HISS + transition-state theory with a kT/h prefactor gives regular In-O bond near the a-HfO2/a-InGaZn4O7 interface (0.7 Å into the amorphous InGaZn4O7 from interface 2, total charge 0, reaction: In-O + H2 → In-H + H-O) (remark: one path at one site in one model; not checked against measurements) a log10 of the ZPE-corrected forward rate constant in s⁻¹ at 125 °C of -6.6, a log10 of the ZPE-corrected forward rate constant in s⁻¹ at 400 °C of 1.6, a log10 k_−1 (k_−1 in s⁻¹, reverse step, ZPE-corrected) at 125 °C of -5.5 and a log10 k_−1 (k_−1 in s⁻¹, reverse step, ZPE-corrected) at 400 °C of 2.3.
scalar-relativistic MP2 predicts that an isolated pair of neutral F and Os atoms (lowest electronic state found, head-on collision, by centre-of-mass energy) (remark: not checked against measurements; lacks spin-orbit coupling, which matters here) has a minimum interatomic separation R_min in a collision at 1 eV of 1.424 Å, a minimum interatomic separation R_min in a collision at 3 eV of 1.378 Å, a minimum interatomic separation R_min in a collision at 10 eV of 1.268 Å, a minimum interatomic separation R_min in a collision at 30 eV of 1.110 Å and a minimum interatomic separation R_min in a collision at 100 eV of 0.895 Å.
r²SCAN predicts that Ru at the Σ13 (510)[001] symmetric tilt grain boundary in fcc Cu (one solute atom per 0.98 nm²) (remark: this method missed its lab check) has a minimum segregation energy over all sites, relative to a substitutional site in bulk Cu (negative if bound) of -0.28 eV.
RPBE on r²SCAN geometries gives gold diffusion by exchange with a vacancy in nickel monoaluminide (NiAl) (Pm-3m, cubic) (on the Al sublattice, in a pair with one Al vacancy) (remark: not checked against measurements; activation energies built on it missed their lab check) a migration barrier in all three dimensions of 2.23 eV and a highest saddle-point energy for solute jumps, relative to the most stable solute–vacancy pair of 2.23 eV.
ωB97M-V with measured sublimation enthalpies and rev-vdW-DF2's formation energy of the solid gives the reaction RhH(PF3)4(g) + 2 Al(CH3)2Cl(g) → RhAl(s) + Al(CH3)Cl2(g) + 4 PF3(g) + 2 CH3(g) + CH4(g) (remark: this method missed its lab check) an enthalpy change of the reaction at 298 K of 2.52 eV.
DD-PBE0 gives H interstitial in 1:3:2 (In:Ga:Zn) amorphous In-Ga-Zn oxide (Fermi energy at EC, chemical potential set by ½H2) (remark: a learned potential made the glass; not checked against measurements) a std. dev. of formation energy over sites, q = +1 of 0.23 eV and a σ(E_form) over sites (q = -1, hydride only at q = -1) of 0.23 eV.
RPBE//rev-vdW-DF2 gives the conversion of adsorbed CH3OH and adsorbed bromine into adsorbed CH3O and adsorbed HBr on Mo(110) (remark: not checked against measurements) a reaction energy at infinite separation of the adsorbed species of 1.19 eV.
LAK on r²SCAN geometries predicts that an O atom (bonded to 2 In, 1 Ga and 1 Zn; 2.75 Å from the defect) at interstitial H (charge +1; as a hydroxyl; nearest metals In at 2.6 Å, In at 2.6 Å, In at 2.7 Å, Ga at 2.8 Å and In at 3.0 Å) in amorphous indium gallium zinc oxide with an atomic ratio of In:Ga:Zn = 4:2:3 (remark: such values missed their lab check; a learned potential made the glass; the sign means little, as η is near 1) has a ¹⁷O C_Q of -2.34 MHz.
r²SCAN+rVV10 gives atomic O adsorbed on fluorinated anatase TiO2(001), with 4.7 terminal F per nm² (areal density of adsorbates: 0.78 nm⁻²) (remark: the real surface's reconstruction is left out) a deformation energy of the substrate of 1.34 eV, an interaction term of the adsorption energy, with adsorbate and surface in their deformed geometries of -3.37 eV, a nonlocal dispersion contribution to the adsorption energy of -0.14 eV, a ΔZPE_ads of 0.09 eV and an ω_max of the adsorbate (harmonic) of 954 cm-1.
ωB97M-V/SMD//B3LYP-D4 predicts that the first transition state (TS1) along the pathway by which HCl breaks the Ga–O bond of Ga(OH)2(H2O)-OGa(OH)2(H2O) (a cluster representing Ga2O3) in water (3 further explicit waters, etchant at 1 mol/L, its parts already together, a path on which the metal first binds the new group; at this point: Ga-Cl forms) has a Wiberg index of the scissile Ga–O bond to the leaving group of 0.51, an IAO net charge q(Ga) of the central atom of 1.37 e, a q_IAO(leaving O) of -0.82 e and a Wiberg bond order of the Ga–Cl bond being formed of 0.18.
PBE0-D3(BJ)//ωB97X-D3(BJ) gives the electron-induced loss of a singly charged iodine cation from gas-phase SiF2I leaving neutral SiF2 and 2 free electrons (remark: not checked against measurements) a 0 K thermochemical threshold energy of 11.75 eV.
PBE0-D3(BJ)//ωB97X-D3(BJ) predicts that the gas-phase abstraction NbH3Cp2 + OH → NbH2Cp2 + H2O (remark: the same calculation in ωB97M-V missed its lab check on transition metals' reaction enthalpies) has an enthalpy of reaction at 298 K of -231.3 kJ/mol.